Computed values

According to HSE, Ta$_7$NdO$_{19}$ (P1) (remark: 4f moments left out) has a magnetic moment per atom of 0.00 Bohr magnetons per atom. According to r²SCAN, Mg3Ti4N7 (C2/m) (spin-orbit: if heavy) has an electrical resistivity of a square nanowire 8 nm wide at 300 K (r2SCAN, with any SOC correction) of 60.5 micro-ohm cm. At the r2SCAN+rVV10 level, MgSi$_2$P$_2$Cl$_2$ (R$\bar{3}$m) shows a calculated density of 2.36 g/cm^3 and an E$_{hull}$ (compound itself excluded from the hull) of 10 meV/atom. According to r²SCAN, the Ti$_2$LiN$_3$(10$\bar{1}$) surface (C2/c) has a surface energy σ of 1.18 J m-2. According to HSE, AuAgAs$_2$Te$_2$ (Cc) has a theoretical band gap of 0.95 eV. At the r²SCAN level, AlZnRb$_2$As$_2$Br (P3m1) shows a modulus of rigidity of 20 GPa and a Young's modulus of 49 GPa. According to r2SCAN+rVV10, SiO$_4$Se (C2/m) has a formation enthalpy of -1.82 eV/atom. According to r2SCAN+rVV10, simple cubic Bi has a formation enthalpy of 0.05 eV/atom.